{"compound": "YScInN₃ (010)", "space_group": "Imm2", "system": "thickness t = 7.0 Å", "method": "PBEsol", "valence band maximum below the vacuum level [eV]": 3.92}